Calculated properties

| crystal | symmetry | system | theory | result |
|---|---|---|---|---|
| Ge1 Nb1 Si3 W1 | Pm | neutral vacant W site (Va$_{W}$) (next to 4 Ge and 6 Si), 24-atom cell, from the pure elements | DFT-PBEsol | E$_{form}$ 3.69 eV |
| Nb1 O8 Ta2 V1 | Cmm2 | - | DFT-PBE | magnetization M 0.28 μB/atom |